When SiGeN2O (space group P21) is calculated with DFT (PBE) (remark: doubtful), the orientationally averaged effective hole mass (harmonic average) is 6.858 m₀.

When BST 50/50 (space group I4mm, No. 107) (uniaxial [100] strain of +1%) is calculated with DFT (PBE) (remark: doubtful), the orientationally averaged effective hole mass (harmonic average) is 1.167 m₀.

We ran DFT (PBE) on Ga2Al2PAs3 (space group Cm, No. 8) (uniaxial [100] strain of -1%) and found that its orientationally averaged effective hole mass (harmonic average) is 0.207 m₀.

We ran PBEsol+D3(BJ) on In2GaAlO6 (space group P-6m2) (+1.6% uniaxial strain along [0001], other dimensions held) (remark: doubtful) and found that its orientationally averaged effective hole mass (harmonic average) is 1.924 m₀.